DFT results

Compound; Symmetry; System; Method; Result
Cd5SSe2Te2; R3m, no. 160; -; LDA; V/N 23 Å^3/atom
magnesium gallium oxide (MgGa2O4); Cmcm, no. 63; fixed MgAl2O4 cell; HSE06; calculated band gap 5.8 eV
tetragonal zircon bismuth orthovanadate; I4_1/amd, no. 141; +2.25% biaxial (001) strain at constant perpendicular cell length; HISS; lowest Γ-point phonon frequency excluding acoustic modes (imaginary reported as negative) -74.66 cm^-1
Pt3Au2; P-3m1, no. 164; -; LDA (VWN); DOS within ~0.2 eV of E_F 0.986 states/eV per atom